[ωB97M-V/SMD//B3LYP-D4 with no outer waters] the aqueous equilibrium [Al(H2O)6]³⁺ + HO2⁻ ⇌ [Al(HO2)(H2O)5]²⁺ + H2O, ligand, in any protonation state: peroxide (remark: this method missed its lab check; the method's mean absolute error on like measurements is 8.1 log units): log₁₀ K_bind (25 °C) = 18.5, standard Gibbs free energy of reaction at 25 °C = -105.5 kJ mol⁻¹
[PBE0-D3(BJ)/SMD//B3LYP-D4 with 12 explicit outer waters] the aqueous equilibrium [Ti(H2O)6]³⁺ + F⁻ ⇌ [TiF(H2O)5]²⁺ + H2O (remark: the same calculation in ωB97M-V/SMD missed its lab check; the method's mean absolute error on like measurements is 2.2 log units): log₁₀ K_bind (25 °C) = 8.5
[LC-ωPBE-D3(BJ)/SMD//B3LYP-D4 with no outer waters] ligand substitution in aqueous medium according to [La(HO2)2(H2O)5]⁺ + HO2⁻ → [La(HO2)3(H2O)3] + 2 H2O, ligand, in any protonation state: peroxide (remark: the same calculation in ωB97M-V/SMD missed its lab check; the method's mean absolute error on like measurements is 8.8 log units): log₁₀ K_bind (25 °C) = 8.6
[ωB97M-V/SMD//B3LYP-D4 with 12 explicit outer waters plus a DLPNO-CCSD(T) correction found without them] solution-phase equilibrium HO2⁻ + [Ga(HO2)(H2O)5]²⁺ ⇌ [Ga(HO2)2(H2O)4]⁺ + H2O (solvent: water), ligand, in any protonation state: peroxide (remark: the same calculation in ωB97M-V/SMD missed its lab check; the method's mean absolute error on like measurements is 2.3 log units): log₁₀ K_bind (25 °C) = 7.3
[ωB97M-V/SMD//B3LYP-D4 with no outer waters] complexation reaction [Co(H2O)6]³⁺ + C4H4O6²⁻ = [Co(C4H4O6)(H2O)4]⁺ + 2 H2O in water, ligand, in any protonation state: L-tartrate (remark: this method missed its lab check; the method's mean absolute error on like measurements is 8.1 log units): log₁₀ K_bind (25 °C) = 27.4, standard Gibbs free energy of reaction at 25 °C = -156.6 kJ mol⁻¹
[ωB97M-V/SMD//B3LYP-D4 with 12 explicit outer waters] complexation equilibrium [GaF(H2O)5]²⁺ + F⁻ ⇌ [GaF2(H2O)4]⁺ + H2O in water (remark: this method missed its lab check; the method's mean absolute error on like measurements is 1.8 log units): log₁₀ K_bind (25 °C) = 1.8, standard Gibbs free energy of reaction at 25 °C = -10.2 kJ mol⁻¹
[r2SCAN-D4/SMD//B3LYP-D4 with 12 explicit outer waters] Cl⁻ coordination to the [ZnCl(H2O)5]⁺ cation in water, giving neutral [ZnCl2(H2O)2] with loss of 3 H2O (remark: the same calculation in ωB97M-V/SMD missed its lab check; the method's mean absolute error on like measurements is 1.9 log units): log₁₀ K_bind (25 °C) = 1.0
[ωB97M-V/C-PCM//B3LYP-D4 with no outer waters] complexation equilibrium [Co(H2O)6]²⁺ + C2H2O2S²⁻ ⇌ [Co(C2H2O2S)(H2O)4] + 2 H2O in water, ligand, in any protonation state: thioglycolate (remark: the same calculation in ωB97M-V/SMD missed its lab check): log₁₀ K_bind (25 °C) = 24.0
[ωB97M-V/C-PCM//B3LYP-D4 with no outer waters] ligand substitution in aqueous medium according to [Pb(NO3)(H2O)4]⁺ + NO3⁻ → [Pb(NO3)2(H2O)2] + 2 H2O, ligand, in any protonation state: nitrate (remark: the same calculation in ωB97M-V/SMD missed its lab check; a structure keeps a stray imaginary mode): log₁₀ K_bind (25 °C) = 7.7
[r2SCAN-D4/SMD//B3LYP-D4 with 12 explicit outer waters] the aqueous equilibrium [Ru(H2O)6]³⁺ + CH5N ⇌ [Ru(CH5N)(H2O)5]³⁺ + H2O, ligand, in any protonation state: methylamine (remark: the same calculation in ωB97M-V/SMD missed its lab check; the method's mean absolute error on like measurements is 1.9 log units): log₁₀ K_bind (25 °C) = 11.3
[PBE0-D3(BJ)/SMD//B3LYP-D4 with no outer waters] the aqueous equilibrium [Mg(H2O)6]²⁺ + C3H2O4²⁻ ⇌ [Mg(C3H2O4)(H2O)4] + 2 H2O, ligand, in any protonation state: malonate (remark: the same calculation in ωB97M-V/SMD missed its lab check; the method's mean absolute error on like measurements is 8.8 log units): log₁₀ K_bind (25 °C) = 11.6
[ωB97M-V/SMD//B3LYP-D4 with 12 explicit outer waters] complexation equilibrium [Cd(H2O)7]²⁺ + HPO4²⁻ ⇌ [Cd(HPO4)(H2O)5] + 2 H2O in water, ligand, in any protonation state: phosphate (remark: this method missed its lab check; the method's mean absolute error on like measurements is 1.8 log units): log₁₀ K_bind (25 °C) = 3.9, standard Gibbs free energy of reaction at 25 °C = -22.4 kJ mol⁻¹
[ωB97M-V/SMD//B3LYP-D4 with no outer waters] reaction of [Cd(H2O)7]²⁺ with NH2OH in water to give [Cd(NH2OH)(H2O)5]²⁺ and 2 H2O, ligand, in any protonation state: hydroxylamine (remark: this method missed its lab check; the method's mean absolute error on like measurements is 8.1 log units): log₁₀ K_bind (25 °C) = 2.2, standard Gibbs free energy of reaction at 25 °C = -12.4 kJ mol⁻¹
[LC-ωPBE-D3(BJ)/SMD//B3LYP-D4 with no outer waters] complexation equilibrium [Sr(H2O)9]²⁺ + C6H4O2²⁻ ⇌ [Sr(C6H4O2)(H2O)6] + 3 H2O in water, ligand, in any protonation state: catecholate (remark: the same calculation in ωB97M-V/SMD missed its lab check; the method's mean absolute error on like measurements is 8.8 log units): log₁₀ K_bind (25 °C) = 14.2
[LC-ωPBE-D3(BJ)/SMD//B3LYP-D4 with no outer waters] aqueous equilibrium [Cu(H2O)6]²⁺ + C2H4O7P2⁴⁻ ⇌ [Cu(C2H5O7P2)(OH)(H2O)2]²⁻ + 3 H2O, ligand, in any protonation state: 1-hydroxyethane-1,1-diphosphonate (remark: the same calculation in ωB97M-V/SMD missed its lab check; the method's mean absolute error on like measurements is 8.8 log units): log₁₀ K_bind (25 °C) = 37.0
[PBE0-D3(BJ)/SMD//B3LYP-D4 with no outer waters] aqueous complexation reaction [Ni(C3H4N2)(H2O)5]2+ + C3H4N2 = [Ni(C3H4N2)2(H2O)4]2+ + H2O, ligand, in any protonation state: imidazole (remark: the same calculation in ωB97M-V/SMD missed its lab check; the method's mean absolute error on like measurements is 8.8 log units): log₁₀ K_bind (25 °C) = 3.5